DFT results

HSE03 predicts that Co2CrGaO6 [R3] (under biaxial strain of +1.6% in the (0001) plane, other dimensions fixed) has a theoretical Eg of 2.50 eV.
DD-RSH-CAM predicts that C4H10Cl2N6O4Zn [P2_1/c] (at 4 GPa) has a theoretical Eg of 8.33 eV.
EV93 gives LiNaPb2Cl6 [R3] (R3 order with 12% unlike pairs) a theoretical Eg of 3.89 eV.
HSE06 gives Sr3LaTa2Fe2O12 [P1] (ferromagnetic (001) planes stacked antiferromagnetically) a theoretical Eg of 0.00 eV.
PBEsol predicts that TaNi7 [Fm-3m] (-1.5% [110] uniaxial strain) has a theoretical Eg of 0.00 eV.
PBEsol+DMFT predicts that Rb2LiRhF6 [Fm-3m] has a theoretical Eg of 3.49 eV.
OFR2 gives Ba2Au6AlTl5 [Pm] a theoretical Eg of 0.00 eV.
LDA predicts that Mg2Pb3S3Se2 [Imm2] (at 8 GPa) has a theoretical Eg of 0.35 eV.
HSE06 predicts that In5AlP3Sb3 [Amm2] (with the lattice vectors of In5AlAs3Sb3) has a theoretical Eg of 0.00 eV.
r2SCAN predicts that BaTeP2O8 [C2/m] has a theoretical Eg of 3.44 eV.
HSE06 gives Ta3Nb7 [C2/m] ((010) biaxial strain, ε = +0.5%) a theoretical Eg of 0.00 eV.
HISS predicts that Fe2AuNi4 [Imm2] has a theoretical Eg of 0.00 eV.